Computed values

| Crystal | Symmetry | Case | Functional | Remark | Result |
|---|---|---|---|---|---|
| Rb2PtTe2 | Immm | - | r²SCAN+rVV10 | - | formation energy -0.94 eV/atom |
| magnesium manganese oxide Mg₃Mn₂O₈ | Cmce, orthorhombic | - | r²SCAN+U | - | 1D u_rms(Mg) at 0 K 0.051 Å; 1D u_rms(Mn) at 0 K 0.037 Å; 1D u_rms(O) at 0 K 0.056 Å |
| strontium cobalt oxide Sr₆Co₅O₁₅ | C2, monoclinic | evaluated at temperature T = 300 K | r²SCAN+U | - | size of cubic forces relative to harmonic forces in per cent for classical thermal motion 15; four-phonon share of heat-carrying phonon scattering in per cent 15; percentage contribution of tunneling to thermal conductivity 26 |
| CdZn3Se4 | Amm2 | at 300 K | r²SCAN+rVV10 | - | phononic part of the thermal conductivity 6.8 W/m-K; monoisotopic lattice thermal conductivity 7.0 W/m-K; lattice thermal conductivity κL for 100 nm grains 3.8 W/m-K; phonon thermal diffusivity 4.1 mm²/s; isochoric volumetric heat capacity 1.65 MJ/(m³ K); heat-capacity-weighted anharmonic linewidth (% of frequency) 1.5 |
| sodium cerium sulfide Na₂CeS₃ | C2/m, monoclinic | - | r²SCAN | - | energy above the convex hull 0.0 meV per atom; cohesive energy per atom 4.29 eV/atom; calculated density 3.34 g cm⁻³ |
| MgPt₃(SO₄)₆ | R3, rhombohedral | - | r²SCAN | - | √⟨u_c²⟩ of Mg at 298 K 0.088 Å; u_rms of Mg perpendicular to c at 298 K 0.092 Å; √⟨u_c²⟩ of Pt at 298 K 0.081 Å; u_rms of Pt perpendicular to c at 298 K 0.075 Å; √⟨u_c²⟩ of S at 298 K 0.082 Å; u_rms of S perpendicular to c at 298 K 0.082 Å |
| α-quartz-type boron phosphate | - | - | r²SCAN | signs depend on the cell's orientation | r11 (ionic) -0.06 pm/V; r41 (ionic) -0.08 pm/V |
| scandium zirconate | P1, triclinic | hole transport | HSE06+SOC | The holes are so heavy that they may hop rather than move in bands, which the calculation assumes | absolute Seebeck coefficient S(T = 900 K) at doping level N = 1e+18 cm⁻³ 809 uV/K; absolute Seebeck coefficient S(T = 900 K) at doping level N = 1e+19 cm⁻³ 610 uV/K; absolute Seebeck coefficient S(T = 900 K) at doping level N = 1e+20 cm⁻³ 412 uV/K; absolute Seebeck coefficient S(T = 900 K) at doping level N = 1e+21 cm⁻³ 214 uV/K |
| barium tantalum oxide Ba₂Ta₁₅O₃₂ | R3̄, rhombohedral | evaluated at temperature T = 600 K | r²SCAN | metallic, and in good metals electrons carry most of the heat; the lattice part leaves out scattering by electrons, so may be too high | intragranular κ_lat along the a axis (grain size 100 nm) 1.4 W/m-K; lattice thermal conductivity κL of an individual 100 nm crystallite along the b axis 1.4 W/m-K; phonon thermal conductivity in the c direction inside one 100 nm grain 1.1 W/m-K |
| CuPtF6 | P-1 | at 300 K | r²SCAN | - | intragranular κ_lat along the a axis (grain size 100 nm) 2.6 W/m-K; lattice thermal conductivity κL of an individual 100 nm crystallite along the b axis 2.5 W/m-K; phonon thermal conductivity in the c direction inside one 100 nm grain 2.6 W/m-K |
| strontium copper oxide SrCu₂O₄ | I4₁/a, tetragonal | evaluated at temperature T = 300 K | r²SCAN | - | phonon frequency below which 50% of the heat is carried for a grain size of 100 nm 87 cm⁻¹; phonon frequency below which 90% of the heat is carried for a grain size of 100 nm 183 cm⁻¹ |
| MnPdO4 | C2/m | - | r²SCAN+U+rVV10 | - | average frequency weighted by the Mn partial VDOS 326 cm⁻¹; average frequency weighted by the Pd partial VDOS 268 cm⁻¹; average frequency weighted by the O partial VDOS 497 cm⁻¹ |